Computed values

At the G0W0@ωB97X-D3(BJ)//ωB97X-D3(BJ) level, gaseous MoCl5 (name: molybdenum pentachloride) (remark: not checked against measurements) shows an E_B of occupied level 13 (numbered from the HOMO, degenerate levels grouped) of 24.8 eV, an E_B of occupied level 14 (numbered from the HOMO, degenerate levels grouped) of 25.5 eV and an E_B of occupied level 15 (numbered from the HOMO, degenerate levels grouped) of 26.2 eV. According to PBEsol, cation-codoped polar orthorhombic ZrO2 containing Y (12.5% of cation sites) and W (6.25% of cation sites) (stress-free, single Zr26Y4W2O64 special quasirandom structure, collective polarization reversal through the nonpolar tetragonal intermediate) (remark: not checked against measurements; the tetragonal structure is distorted) has an activation barrier for ferroelectric switching of 20.2 meV per formula unit, a ΔE(reversed − initial), same dopant site occupancy of -0.8 meV per formula unit and a ferroelectric polarization P_s along c, half of the total reversal 2P_s of 49.7 μC cm⁻². According to harmonic transition-state theory on RPBE//rev-vdW-DF2, the reaction Rh(C2H4)2(Cp)* + O* → Rh(C2H4)2* + cyclo[CH(O)CHCHCHCH]* on Rh(111) precovered with 10.2 O per nm² (1.57 nm² surface supercell) (remark: includes a transfer of charge that depends on the cell, and is probably overstated; only an estimate, as no saddle converged; may be too fast, as any rise to the separated fragments isn't counted) has a log₁₀(k_1/s⁻¹), forward step, per site with θ = 1 for each adsorbed reactant, T = 200 °C of -3.3, a log₁₀(k_1/s⁻¹), forward step, per site with θ = 1 for each adsorbed reactant, T = 300 °C of -0.3 and a log₁₀(k_1/s⁻¹), forward step, per site with θ = 1 for each adsorbed reactant, T = 400 °C of 1.8. At the LAK on r2SCAN geometries level, a Zn atom (bonded to 4 O; 2.43 Å from the defect) at an O vacancy holding two H (charge +2; as one H on metal and a hydroxyl; the missing O was bonded to 1 Ga and 3 Zn; nearest metals Ga at 1.7 Å, Zn at 2.1 Å, Zn at 2.1 Å, Zn at 2.3 Å and Zn at 3.4 Å) in amorphous Ga-Zn mixed oxide with a molar Ga-to-Zn ratio of 1:5 (remark: such values missed their lab check; a learned potential made the glass) shows a C_Q (e²qQ/h) of ⁶⁷Zn of 18.4 MHz. At the HSE06 on r2SCAN+rVV10 geometries level, La_Hf–V_O complex at the 180° (010) domain wall in orthorhombic Pca2_1 Hf0.5Zr0.5O2 (Pbca-like wall, tetragonal pattern reversed, polar layers not shifted, layer-by-layer cation alternation along c, net charge +1, defect sites (0, 0, 0) and (0.25, -0.25, 0.25) of the nonpolar parent unit cell, 3-fold O site, wall area per defect 53 Å²) (remark: not checked against measurements; the defect's form is only metastable; a lower form, in which an atom hops or much of the host moves, isn't counted; uncorrected for its images' field, which can attract the wall) shows a binding energy between defect and domain wall, E_b > 0 for attraction of 0.063 eV. At the r2SCAN+rVV10 level, the reaction Mo(CO)6 → Mo(CO)5* + CO* (dissociative adsorption) on bare Ta(110) surface (surface cell area 1.23 nm²) shows a zero-point vibrational energy (ZPVE) correction to the adsorption energy of the reactant before it reacts of -0.11 eV and a ZPE contribution to the overall reaction energy, from the separated reactants to the product of -0.12 eV. At the PBEsol on HSE06 geometries level, S on O's site in HfZrO4 (Pc) (polar orthorhombic phase, Hf and Zr in alternate (001) planes, charge +3, spin 1/2, on the O site with 2 Hf and 1 Zr at a mean 2.11 Å, about C1 symmetry, nucleus: Hf with 7 O at 2.06 to 2.35 Å and 1 S at 2.97 Å, 2.97 Å from the atom with the most spin) (remark: this charge is never the stable one) shows a ∫(ρ↑ − ρ↓) dV over the atom's Voronoi cell of 0.002 electrons. According to TASK, V_In near the interface of coherently strained In0.5Ga0.5As on InP(001) (5.1 Å deep in In0.5Ga0.5As, measured from interface 1, 4-fold coordinated by As) (remark: one site in one model; a metastable level in HSE06; the defect moves or rebonds away from this site; not converged with the cell's size; the same calculation in HSE06 missed its lab check) has a +1/0 trap level above the In0.5Ga0.5As valence band edge of 0.74 eV.